Calculated properties

monoclinic Pd₅Bi₂ (space group C2/m), r²SCAN geometry, b < c < a setting by HSE06 + Boltzmann transport with a constant mean free path (remark: the same calculation in r2SCAN missed its lab check) => direction-averaged ordinary low-field Hall coefficient R_H at 295 K (negative for electrons) 0.506 ×10⁻¹⁰ m³/C
gas-phase EI fragmentation BH₃(PH₃) + e⁻ → [BH₂(PH₃)]⁺ + H + 2e⁻ by ωB97M-V//ωB97X-D3(BJ) (remark: not checked against measurements) => 0 K thermochemical threshold energy 10.57 eV
hexagonal elemental ruthenium (space group P6₃/mmc), hop of a single Mg impurity into an adjacent Ru vacancy, d = 2.7 Å, Δ(x, y, z) = (1, 1, 0) in fractional coordinates by RPBE + a wind-force scattering model (remark: the same calculation in r2SCAN missed its lab check; its sign is often wrong in transition metals) => electron-wind coefficient K = Z*_wind ρ for current along the jump (negative for a push along the electron flow) 36 micro-ohm cm
orthorhombic HfAl (space group Cmcm), substitutional Al on the Hf sublattice paired with a single Hf vacancy by RPBE + transition-state theory with r2SCAN vibrations (remark: the same calculation in r2SCAN missed its lab check on diffusion in compounds; its lowest form is Al vacancy plus 2 × Al on Hf's site; a lower path may exist) => log10(D_defect,c / cm² s⁻¹) at 300 °C -17.6
amorphous In-Ga-Zn-O (In:Ga:Zn = 2:1:1), In atom (neighbours O at 2.06, 2.09, 2.12 and 2.30 Å; H at 1.85 Å; nearest metal Ga at 3.11 Å; 1.85 Å from the defect) at an O vacancy holding two H (charge 0; as two H on metals; the missing O was bonded to 4 In; nearest metals In at 1.9 Å, In at 2.4 Å, In at 2.6 Å, In at 3.5 Å and In at 3.6 Å) by r2SCAN (remark: not checked against measurements; a learned potential made the glass; includes a lasting rearrangement of the glass; with the core hole its sign may differ) => initial-state In 1s binding energy relative to the average for indium in the defect-free film 0.25 eV, ΔE_B(In 1s, initial state) with respect to the same site in the defect-free cell 0.39 eV
α-diarsenic tritelluride (space group C2/m), substitutional gallium on the arsenic site, 4i Wyckoff site, 6 Te neighbours, mean distance 2.88 Å, chemical potentials set to the elemental phases by HSE06 (remark: not checked against measurements) => formation energy (E_F = E_g/2) -0.60 eV, lowest-formation-energy charge state at midgap 0.00 e, E_form at the VBM (q = 0) -0.60 eV
amorphous In-Ga-Zn oxide (In:Ga:Zn = 1:2:1), Ga atom (bonded to 5 O; 3.31 Å from the defect) at interstitial H (charge +1; as a hydroxyl; nearest metals Ga at 2.4 Å, In at 2.6 Å, In at 2.7 Å, In at 2.9 Å and In at 3.0 Å) by HSE06 on r2SCAN geometries (remark: such values missed their lab check; a learned potential made the glass) => ⁷¹Ga quadrupole coupling constant (C_Q) -25.0 MHz
interstitial Na in amorphous BN with sp²-hybridized bonding, +1 charge state, average over supercells by r2SCAN (remark: the glass is a bond-switching model) => Bader charge of sodium (Na) at the beginning of the diffusion hop 0.89 e, total magnetization at the starting point of the migration path 0 μB, closest-atom distance from Na at the starting site for migration 2.38 Å, glass strain energy at the initial minimum of the migration path -1.48 eV
an isolated pair of neutral Xe and Lu atoms, lowest electronic state found, head-on collision, by centre-of-mass energy by scalar-relativistic LDA (remark: not checked against measurements) => apsis of the collision at 1000 eV 0.741 Å, apsis of the collision at 3000 eV 0.547 Å
SiO adsorbate on the Al/Ir-terminated IrAl(110) facet by RPBE//rev-vdW-DF2 (remark: the same calculation in rev-vdW-DF2 missed its lab check on binding energies; a pose that displaces a surface atom is lower) => ΔG of adsorption at 200 °C and a pressure of 10 Pa, harmonic adsorbate model -1.28 eV, ΔG of adsorption at 300 °C and a pressure of 10 Pa, harmonic adsorbate model -1.04 eV, ΔG of adsorption at 400 °C and a pressure of 10 Pa, harmonic adsorbate model -0.81 eV
a free-standing (100) film of 6 cation layers cut from monoclinic (P21/c) HfO2, with 2 HCl taken up on each face per 27 Å² cell by PBEsol on r2SCAN+rVV10 geometries (remark: not checked against measurements; sensitive to the arrangement of H) => absolute value of the vacuum-level discontinuity across the film 0.00 eV
SiO2 on the polar faces of 4H-SiC (model 4), mean line of the regular Si atoms inside the 4H-SiC in a stack by PBEsol ΔSCF on HSE06 geometries (remark: one small model of the interface) => Si 2p core-level binding energy referenced to the VBM of 4H-SiC and calibrated against one experimental peak 99.79 eV
P21/c-phase HfO₂ with 12.5% of cation sites Gd, 6.25% of cation sites Ce and 3.12% of O sites vacant to compensate charge, 0 GPa, Hf₂₆Gd₄Ce₂O₆₂ quasirandom supercell, single configuration by r2SCAN (remark: not checked against measurements) => tr(ε_∞)/3 4.56
N impurity replacing O at the 180° DW on (100) in the polar o-phase (Pca2_1) of ZrO₂, unflipped tetragonal distortion, zero polar-layer shift across the wall, q = -1, defect at x = 0.25, y = 0.75, z = 0.25 of the nonpolar parent cell, 3-fold O site, areal density 1/(51 Å²) on the wall, wall migration with oxygen remaining in the same tetrahedral hole by r2SCAN on r2SCAN+rVV10 geometries (remark: not checked against measurements; the fixed cell favours places midway through a step; depends on the cell's width; uncorrected for its images' field, which can attract the wall) => barrier to the wall stepping through the defect in the more favorable direction 0.080 eV, harder-direction activation barrier for a domain-wall step across the defect 0.195 eV, overall barrier to wall passage through the defect, lower-barrier direction 0.275 eV, overall DW propagation barrier across the defect site (harder direction) 0.277 eV
gas-phase dissociative electron attachment e⁻ + GaMe2Et → GaMeEt + CH3⁻ by r2SCAN-D4//ωB97X-D3(BJ) (remark: not checked against measurements) => 0 K thermochemical threshold energy 3.09 eV
a-SiO₂ (4.1 OH/nm²), reaction O-H* + Ru(EtCp)2 → O-Ru(EtCp)* + EtCpH (Ru(EtCp)2 = bis(ethylcyclopentadienyl)ruthenium) at a full inhibitor layer of (diethylamino)trimethylsilane (bound by SiMe3(NEt2) + H* → SiC3H9* + C4H11N; 2.8 per nm²), less one molecule per cell,, A = 1.45 nm², P = 10 Pa by transition-state theory on optB88-vdW//r2SCAN+rVV10 (remark: not checked against measurements; one patch of a glass that a learned potential made; the slab has a lower form; with estimated vibrations) => Arrhenius activation energy E_a with the adsorbed state as initial state, T = 250 °C 2.27 eV, log10 of the forward rate constant from the adsorbed state (s⁻¹) at 250 °C -10.8, log10 of the reverse rate constant in s⁻¹ at 250 °C 5.4, Arrhenius activation energy for desorption of the gaseous product at 250 °C 1.15 eV, 250 °C desorption rate constant of the gaseous product, as log10(k/s⁻¹) 6.7, log10 of the reactive sticking coefficient at 250 °C -19.6
amorphous Ta2O5 with 4.7 OH per nm², reaction O-H* + RuCpEt(CO)2 → O-RuEt(CO)2* + CpH (RuCpEt(CO)2 = dicarbonyl(cyclopentadienyl)(ethyl)ruthenium), 1.27 nm² cell by rev-vdW-DF2//r2SCAN+rVV10 (remark: r2SCAN+rVV10 missed its lab check on barriers; one patch of a glass that a learned potential made; the slab has a lower form) => surface reaction barrier starting from the adsorbed state 1.40 eV, E_TS − E(separated reactants) 0.41 eV
gas-phase dissociative electron attachment e⁻ + InMe2Br → InMeBr + CH3⁻ by CCSD(T)//ωB97X-D3(BJ) (remark: not checked against measurements) => 0 K thermochemical threshold energy 2.60 eV
bare CoSi2(111), ending in a Si-Co-Si trilayer, C atom (bonded to H and 2 C; one of 5 alike) of intact adsorbed MgCp2, coverage 0.91 per nm² by PBEsol ΔSCF on r2SCAN+rVV10 geometries (remark: its lab check passed, but had no case like this; partly dissociated, with a bond stretched by over 18%) => C 1s binding energy (referenced to the Fermi level, calibrated to one measured line) 284.18 eV
anatase TiO2 (space group I41/amd), Si on Ti's site by r2SCAN (remark: this charge state isn't settled) => μ_Si in the PAW sphere at defect charge state q = +3 -0.01 μB
Si₃₆N₂₂C₂₈H₅₄ model of a-SiCN:H at 39 at% H, reaction Si-H + NH3 → Si-NH2 + H2 of one molecule with one Si-H bond, at one 1.49 Å bond picked for a low product, with the attacked Si bonded to 1 H, 2 N and 1 C, and the leaving H to 1 Si by r2SCAN on r2SCAN+rVV10 geometries (remark: the same calculation in r2SCAN+rVV10 missed its lab check on reaction energies; the glass is a bond-switching model) => reaction energy ΔE (from the isolated molecule and bare glass, byproduct released as gas, negative if favorable) -0.55 eV
amorphous In-Ga-Zn-O (In:Ga:Zn = 2:2:1), O atom (bonded to 2 In, 1 Ga and 1 Zn; to 1 In, 1 Ga and 1 Zn without the defect; 3.49 Å from the defect) at interstitial H (charge +1; as a hydroxyl; nearest metals Zn at 2.5 Å, Zn at 2.7 Å, Ga at 2.8 Å, In at 2.8 Å and In at 2.9 Å) by r2SCAN (remark: not checked against measurements; a learned potential made the glass; without the cell's charged background, about 0.2 eV higher per unit of positive charge; with the core hole its sign may differ) => initial-state O 1s binding energy relative to the average for oxygen in the defect-free film 0.37 eV, ΔE_B(O 1s, initial state) with respect to the same site in the defect-free cell 0.31 eV
a-La₂O₃/a-SiO₂ stack, Si atom (bonded to 4 O at 1.60 to 1.62 Å; 6.3 Å into the amorphous SiO2 from the interface) in a stack by r2SCAN ΔSCF on HSE06 geometries (remark: atoms' shifts narrowly missed their lab check; one small model of the interface; the frozen core made Si's shifts 12% too large in test molecules) => Si 2p core-level shift with respect to the mean binding energy in the a-SiO₂ interior 0.03 eV
alpha-gallium mononitride, tungsten interstitial, net magnetization 0 μB (q = +4), 1 μB (q = +3), metastable geometry for q = +4 by HSE06 + one-dimensional multiphonon theory (remark: the repulsion is overstated; depends on where the coupling is taken; such values missed their lab check badly, and real capture can be far faster) => hole trapping cross-section at 300 K, direct multiphonon mechanism, trap charge +3 before capture 4.1e-22 cm², hole trapping cross-section at 150 K, direct multiphonon mechanism, trap charge +3 before capture 6.1e-24 cm², hole trapping cross-section at 450 K, direct multiphonon mechanism, trap charge +3 before capture 3e-21 cm², C_p (300 K, direct multiphonon capture, defect charge q = +3 before capture) 4.1e-15 cm³/s, E_a of the hole-capture cross-section σ_p(T) around 300 K (initial charge state q = +3) 0.14 eV
gas-phase ligand-exchange reaction MoI₄ + BH₃ → MoHI₃ + BH₂I by ωB97X-D3(BJ) => length of the new molybdenum–hydrogen bond in the first reaction product 1.65 Å, BO_Mayer(Mo–H) of the new bond in product 1 0.97, net atomic charge of Mo in the first product by Hirshfeld partitioning 0.36 e, interatomic distance R(B-I) of the newly created bond in the second product 2.10 Å, B–I Mayer bond order in the second product (new bond) 1.36, charge on the boron centre in the second product by Hirshfeld partitioning 0.12 e
Os2Al3 (space group I4/mmm), interstitial Cl by RPBE (remark: not checked against measurements) => formation energy above that of the most favorable Cl site, at the Os-rich extreme where the formation energy of a native defect falls to zero 2.30 eV, formation energy above that of the most favorable Cl site, at the Al-rich extreme where the formation energy of a native defect falls to zero 2.35 eV, formation energy above that of the most favorable Cl site, for chemical potentials at the middle of their allowed range 1.79 eV
reaction CHCHCHCHCH* + O* → CHCHCHCCH* + OH* on the Cu(111) surface by rev-vdW-DF2 (remark: this method missed its lab check) => activation barrier from reactants adsorbed at infinite separation 1.24 eV
AlCl₂⁻ formation through loss of neutral OCH₂CF₃ in DEA to gaseous AlCl₂(OCH₂CF₃) by ωB97M-V//ωB97X-D3(BJ) (remark: not checked against measurements) => 0 K thermochemical threshold energy 2.66 eV
O interstitial in amorphous In-Ga-Zn-O (In:Ga:Zn = 4:1:1), at a site where it rests at charge 0 as a peroxide ion, with O bonded to In at 2.32 Å, In at 2.35 Å, Zn at 2.49 Å, and O bonded to In at 2.24 Å, In at 2.27 Å, In at 2.62 Å by HSE06 (relaxed in HSE06) (remark: a learned potential made the glass; not checked against measurements, and a related check on crystals missed; the RPA puts such levels lower in energy; one site in one model; includes a lasting rearrangement of the glass) => (0/2-) transition level below the conduction band 0.62 eV
gas-phase dissociative electron attachment e⁻ + GaCl(OiPr) → GaCl⁻ + OiPr by r2SCAN-D4//ωB97X-D3(BJ) (remark: not checked against measurements) => 0 K thermochemical threshold energy 1.30 eV
Cl_S defect in freestanding single-layer 2H-MoS₂ at +4% biaxial strain by HSE06 (remark: depends on the cell's size; such values missed their lab check) => (1+/0) donor level above the valence band 0.76 eV, (1+/0) donor level below the conduction band 0.52 eV, CTL (+1/0) w.r.t. vacuum -5.39 eV
breaking of the Si-C bond in a cluster model of SiC or SiCO, Si(OH)₃-CH₂SiH₃, through acid hydrolysis with H₃O⁺ in water, no further explicit waters, etchant at 1 mol/L, direct path with no adduct by LC-ωPBE-D3(BJ)/SMD//B3LYP-D4 (remark: this method missed its lab check; with so few waters the separated reactants lie too high, so the etchant seems too reactive) => ΔG of the reactant complex vs. separated reactants (25 °C) -7.9 kJ mol⁻¹, ΔG(TS1) vs. separated reactants (H transfer, 25 °C) 114.2 kJ mol⁻¹, ΔG of the pre-cleavage intermediate measured from the separated reactants at 25 °C 82.4 kJ mol⁻¹, Gibbs energy of the second transition state relative to the separated reactants (Si-O forms and Si-C breaks, 25 °C) 93.9 kJ/mol, ΔG of the product complex vs. separated reactants (25 °C) -28.4 kJ mol⁻¹